- W2Se3S [P-6m2]: r²SCAN+D4 (remark: or more) m$_h$* along the heaviest direction 50 m₀